Fe$_2$Pd$_6$Ag [C2/m, monoclinic], (001) surface, 7.6 Å film | GGA-PBEsol | DOS within ~0.2 eV of E$_F$ 0.737 states/eV per atom | electron spin polarization in an energy window around E$_F$ -58.95 % | maximum local spin moment 3.393 Bohr magnetons
NbAu [Cmme, orthorhombic], (100) surface, 7.2 Å film | MS-PBEl | DOS within ~0.2 eV of E$_F$ 0.635 states/eV per atom
CaPt$_2$AlSi [P4/nmm, tetragonal], (100) surface, 4.1 Å film | optB88-vdW (remark: doubtful) | DOS within ~0.2 eV of E$_F$ 0.421 states/eV per atom
ZnInGa [C2/m, monoclinic], (001) surface, 11.9 Å film | r²SCAN (remark: doubtful) | DOS within ~0.2 eV of E$_F$ 0.353 states/eV per atom
FePtPdNi [I$\bar{4}$m2, tetragonal], (100) surface, 7.6 Å film | GGA-PBEsol | DOS within ~0.2 eV of E$_F$ 1.070 states/eV per atom | electron spin polarization in an energy window around E$_F$ -53.44 % | maximum local spin moment 3.239 Bohr magnetons
CaScHf2N4 [Imma], (110) surface, 9.1 Å film | r²SCAN | DOS within ~0.2 eV of E$_F$ 0.143 states/eV per atom
ZrCu$_2$Ga [Fm$\bar{3}$m, cubic], (110) surface, 6.5 Å film | rev-vdW-DF2 | DOS within ~0.2 eV of E$_F$ 0.609 states/eV per atom
Co2AlSi [P4/mmm], (110) surface, 3.8 Å film | HSE | DOS within ~0.2 eV of E$_F$ 0.149 states/eV per atom | electron spin polarization in an energy window around E$_F$ 8.86 % | maximum local spin moment 1.556 Bohr magnetons
MnFe8 [I4/mmm], (100) surface, 8.4 Å film | GGA-PBEsol | DOS within ~0.2 eV of E$_F$ 1.506 states/eV per atom | electron spin polarization in an energy window around E$_F$ -5.82 % | maximum local spin moment 2.833 Bohr magnetons
La$_2$PtPd$_2$ [Immm, orthorhombic], (100) surface, 12.4 Å film | vdW-DF3-opt2 (remark: doubtful) | DOS within ~0.2 eV of E$_F$ 0.566 states/eV per atom
Hf$_3$Co$_2$Zn$_3$ [P$\bar{6}$2m, hexagonal], (10$\bar{1}$0) surface, 5.8 Å film | GGA-PBEsol | DOS within ~0.2 eV of E$_F$ 0.788 states/eV per atom
Y$_3$PSe$_2$, film with its surfaces parallel to the (10$\bar{1}$0) planes, about 14 Å thick ({211} on the underlying cubic axes) | GGA-PBEsol | DOS within ~0.2 eV of E$_F$ 0.449 states/eV per atom
Sr$_5$AgZn$_4$ [P4/mmm, tetragonal] | optPBE-vdW | DOS within ~0.2 eV of E$_F$ 0.704 states/eV per atom
VCr [Cmmm, orthorhombic], (010) surface, 4.1 Å film | r²SCAN | DOS within ~0.2 eV of E$_F$ 1.550 states/eV per atom
Ag$_3$Cu$_2$ [P4/mmm, tetragonal] | mBEEF | DOS within ~0.2 eV of E$_F$ 0.282 states/eV per atom
BaAuGa$_2$, film with its surfaces parallel to the (11$\bar{2}$0) planes, about 9 Å thick (on the ordered crystal's own axes), with In for the outermost Ga | r²SCAN | DOS within ~0.2 eV of E$_F$ 0.549 states/eV per atom
VSiTe [P4/nmm, tetragonal], 2D sheet, 2 layers | rVV10 | DOS within ~0.2 eV of E$_F$ 0.680 states/eV per atom
FeRh$_5$Ga$_4$ [P4/mmm, tetragonal], (110) surface, 8.4 Å film | AM05 | DOS within ~0.2 eV of E$_F$ 0.521 states/eV per atom | electron spin polarization in an energy window around E$_F$ -8.08 % | maximum local spin moment 3.285 Bohr magnetons
Ti3Fe2Pd [P4/mmm], (110) surface, 4.1 Å film | r²SCAN | DOS within ~0.2 eV of E$_F$ 0.851 states/eV per atom
Sr4Cu2Al3 [C2/m], (110) surface, 15.5 Å film | GGA-PBEsol | DOS within ~0.2 eV of E$_F$ 0.736 states/eV per atom
CsPtF$_6$ [R$\bar{3}$m, rhombohedral], (11$\bar{2}$0) surface, 8.0 Å film | GGA-PBEsol | DOS within ~0.2 eV of E$_F$ 1.807 states/eV per atom
La$_6$AuAg$_2$ [P$\bar{3}$m1, trigonal], (10$\bar{1}$0) surface, 9.4 Å film | GGA-PBEsol | DOS within ~0.2 eV of E$_F$ 1.391 states/eV per atom
MgYAu$_4$Zn$_2$ [R$\bar{3}$m, rhombohedral] | BEEF-vdW | DOS within ~0.2 eV of E$_F$ 0.384 states/eV per atom
V$_2$Se$_3$ [C2/m, monoclinic] | SOGGA | DOS within ~0.2 eV of E$_F$ 0.414 states/eV per atom